{"formula": "AgPd7O12", "sg": "P2/m", "case": "(001) surface", "xc": "r2SCAN", "surface energy [J/m²]": 1.3}